rev-vdW-DF2//r²SCAN+rVV10 predicts that bis(ethylbenzene)molybdenum adsorbed on a full inhibitor layer of butanal (bound by butanal → C4H7O* + ½ H2; 4.0 per nm²) on bare (110) face of tungsten (1.48 nm² cell) (remark: not checked against measurements) has an energy change on adsorption of the intact molecule (negative if bound) of -0.67 eV.

optB88-vdW//r²SCAN+rVV10 gives tetrakis(dimethylamido)hafnium adsorbed on a full inhibitor layer of HCOOH (bound by HCOOH + OH* → CHO2* + H2O; 4.1 per nm²) on a-SiO2 slab with 4.1 surface OH per nm² (1.45 nm² cell) (remark: not checked against measurements; one patch of a glass that a learned potential made; the slab has a lower form) an energy change on adsorption of the intact molecule (negative if bound) of -1.07 eV.

rev-vdW-DF2//r²SCAN+rVV10 predicts that MoCl5 adsorbed on a full inhibitor layer of butanal (bound by butanal → C4H7O* + ½ H2; 3.8 per nm²), less one molecule per cell, on bare Ru(0001) (1.57 nm² cell) (remark: not checked against measurements; the inhibitors move aside, over an unknown barrier) has an energy change on adsorption of the intact molecule (negative if bound) of -3.63 eV.